DFT results

In diffusion along the (10-11)[1-210] symmetric tilt grain boundary in hcp Ru | PBEsol (remark: the same calculation in r2SCAN missed its lab check) | Em(In_Ru–V_Ru) along [1-210] 2.33 eV | Em(In_Ru–V_Ru) along [10-1-2] 3.12 eV